Computed values

Calculations on a missing O atom near the interface of SiO2 with 4H-SiC(11-20) (3.0 Å into the amorphous SiO2 from interface 2, at a site bonded to 2 Si) with HISS (remark: one site in one model; a metastable level in HSE06; the same calculation in HSE06 missed its lab check) yield a transition level above valence band of 4H-SiC (+2/+1) of 1.05 eV.